First-principles data

uncovered amorphous Al₂O₃ surface, one impact of a neutral 15 eV Ar atom, 0 K slab, normal-incidence trajectory whose line lies 0.79 Å from O 0.6 Å under the top and 0.88 Å from Al 1.2 Å under the top
functional: r2SCAN molecular dynamics
remark: one trajectory, not a mean; a learned potential made the glass
maximum depth d_max of Ar below the topmost host atom (negative above it): -0.20 angstrom
smallest projectile–Al internuclear distance during the collision: 1.76 angstrom
smallest projectile–O internuclear distance during the collision: 1.86 angstrom

low-cristobalite SiO₂ (101) facet terminated by single silanols at 4.9/nm², N atom (bonded to 2 C and Mg; accepting an H bond from O; one of 4 alike) of intact adsorbed bis(N,N'-diisopropylacetamidinato)magnesium, 0.61 nm⁻² coverage
functional: HSE06 ΔSCF on r2SCAN+rVV10 geometries
remark: its lab check passed, but had no case like this; at best metastable, as a reacted form is lower
N 1s core ionization energy (relative to the vacuum level of the surface with no adsorbate, calibrated using one experimental peak): 403.09 eV

anatase TiO₂:La,Cl (1 La replacing Ti, 1 Cl replacing O, 16-formula-unit cell), relaxed to zero stress, lowest-energy configuration sampled, SG P1, axes as in ideal anatase, a ≤ b
functional: DFT-PBEsol
remark: not checked against measurements; includes local shifts around the defects
average polar shift of Ti in the a direction: 0.000 angstrom
b component of the average Ti polar displacement: 0.046 angstrom
mean Ti polar displacement ⟨u_c⟩: 0.059 angstrom

reaction Co(acac)2* → Co(CH3C(O)CHC(CH2)O)(acac)* + H* on Co/Si-terminated CoSi(100) precovered with 20.5 Co per nm², 1.56 nm² cell, acac: acetylacetonate
functional: r2SCAN+rVV10//rev-vdW-DF2
remark: the same calculation in rev-vdW-DF2 missed its lab check on clean surfaces' barriers; the energy of spin polarization is rev-vdW-DF2's; the slab's lower magnetic state isn't used; may be off by tenths of an eV, from the treatment of spin; may be bound too weakly, as this method favours another spin
E_a from the adsorbed reactant: 0.07 eV

N2H4 adsorbed on Ir(111) precovered with 2.9 PF3 per nm², 1.03 nm² cell
functional: rev-vdW-DF2
smallest bond length between N of the adsorbate and Ir of the surface: 2.14 angstrom
internal N-H bond length of the adsorbate: 1.03 angstrom
intra-adsorbate N–N bond length: 1.49 angstrom

amorphous In-Ga-Zn oxide (In:Ga:Zn = 5:1:3), O atom (bonded to 3 In and 1 Zn; 2.74 Å from the defect) at an O vacancy with one H 2.5 Å away (charge -1; as H on metal; the missing O was bonded to 3 In and 1 Zn; the metals nearest to the vacant site are In at 1.6 Å, In at 1.8 Å, Zn at 2.7 Å, In at 2.7 Å and In at 3.3 Å)
functional: LAK on r2SCAN geometries
remark: such values missed their lab check; a learned potential made the glass; metals trap two of the electrons, and in HSE06 such forms are almost never as stable as charge +1
¹⁷O quadrupole coupling C_Q (eQV_zz/h): 1.88 MHz

amorphous In-Ga-O with In:Ga = 1:5, O atom (bonded to 3 Ga; 3.17 Å from the defect) at interstitial H (charge -1; as a hydroxyl; nearest metals Ga at 2.4 Å, In at 2.6 Å, Ga at 2.7 Å, Ga at 2.9 Å and Ga at 2.9 Å)
functional: LAK on r2SCAN geometries
remark: such values missed their lab check; a learned potential made the glass; metals trap two of the electrons, and in HSE06 such forms are almost never as stable as charge +1
¹⁷O quadrupole coupling C_Q (eQV_zz/h): 6.59 MHz

intermediate in the aqueous cleavage of the Si-N bond of SiH(OH)2-NHSiH3 (a cluster model of silicon nitride) by two HF, 3 further explicit waters, etchant at 1 mol/L, its parts already together, associative path; at this point: adduct
functional: B3LYP-D4/C-PCM
Si–N distance to the leaving group: 2.074 angstrom
length of the new Si-F bond: 1.693 angstrom
angle between the newly bound group and the leaving group at the reaction center: 176 °

shorted wurtzite-Al₀.₆₇Sc₀.₃₃N (0001) capacitor with Pt(111) as the lower and W(110) as the upper electrode, 8 cation planes thick, ordered alloy with zigzag chains of the rarer cation, fcc Pt and bcc W strained to fit the film, abrupt single-domain model, at the top electrode
functional: RPBE on r2SCAN+rVV10 geometries
remark: the same calculation in r2SCAN+rVV10 missed its lab check; an electrode reconstructed; includes any change in the interface's bonding
ferroelectric modulation of the electron barrier height (polarisation away from minus towards the electrode): -0.39 eV

vanadium aluminum carbide (V₂AlC) (space group P6₃/mmc), Pt substitutional on vanadium (Pt_V)
functional: DFT-r2SCAN
remark: not checked against measurements
dissolution energy of Pt with elemental bulk Pt and V as reference states: 1.76 eV

post-reaction complex for the gas-phase ligand metathesis TaHI₄ + AlH₃ → TaH₂I₃ + AlH₂I, S = 0
functional: ωB97M-V//ωB97X-D3(BJ)
remark: not checked against measurements
298 K enthalpy referenced to the isolated reactants: -133.2 kJ/mol

gaseous FeOF2, name: difluorooxoiron
functional: G0W0@ωB97X-D3(BJ)//ωB97X-D3(BJ)
remark: not checked against measurements
electron binding energy of occupied level 13, numbered downward from the highest with degenerate levels taken together: 17.0 eV
electron binding energy of occupied level 14, numbered downward from the highest with degenerate levels taken together: 17.5 eV
electron binding energy of occupied level 15, numbered downward from the highest with degenerate levels taken together: 18.0 eV
electron binding energy of occupied level 16, numbered downward from the highest with degenerate levels taken together: 18.2 eV
electron binding energy of occupied level 17, numbered downward from the highest with degenerate levels taken together: 29.6 eV
electron binding energy of occupied level 18, numbered downward from the highest with degenerate levels taken together: 30.6 eV